monoclinic ordered CdSiAs1.5P0.5 [C2], hole transport by r2SCAN + spin-orbit coupling → maximum power factor per unit relaxation time (PF/τ) at room temperature 18 ×10¹⁰ W/(m K² s), maximum power factor per unit relaxation time (PF/τ) at 600 K 45 ×10¹⁰ W/(m K² s), maximum power factor per unit relaxation time (PF/τ) at 900 K 64 ×10¹⁰ W/(m K² s)